Calculated properties

Within DFT (r2SCAN), the (101) facet of NbCaBaLiO5 in P4/nmm is found to have a surface energy of 0.56 J m⁻².

The (0001) surface of CsTl2Bi2Ta3O12 in R-3m was studied in DFT (r2SCAN) (remark: perhaps lowered by a distortion), where its surface energy equals 0.20 J m⁻².

Within DFT (r2SCAN), the (112) facet of Co2Ta2GeSi in P-4m2 (non-spin-polarized) is found to have a surface energy of 2.92 J m⁻².

Within DFT (r2SCAN), the (100) facet of Cu4Dy4K2S9 in C2/m is found to have a surface energy of 0.55 J m⁻².

The (001) facet of Al5Rh3NiO in P-4m2 (non-spin-polarized) was studied in DFT (r2SCAN) (remark: perhaps lowered by a distortion), where its surface energy equals 1.10 J m⁻².

Within DFT (r2SCAN), the (215) surface of V3Tc2 in I4/mmm is found to have a surface energy of 3.40 J m⁻².

The (0001) facet of paraelectric barium aluminum oxide was studied in r2SCAN+rVV10, where its surface energy equals 1.38 J m⁻².

Within r2SCAN+rVV10, the (101) facet of ScYS3 in Pnma is found to have a surface energy of 0.94 J m⁻².